Calculated properties

We ran r2SCAN+rVV10 on HgNpS₂ [P-3m1] and found that its atomic volume is 28.3 Å3/atom.
We ran r2SCAN+U on MgCr₃(SO₄)₃(SeO₄)₃ [P1] and found that its atomic volume is 13.2 Å3/atom.
We ran r2SCAN on Ca2AgZnN [P21/m] and found that its atomic volume is 19.8 Å3/atom.
We ran r2SCAN on Nb₃VB₇ [Cmcm] and found that its atomic volume is 9.3 Å3/atom.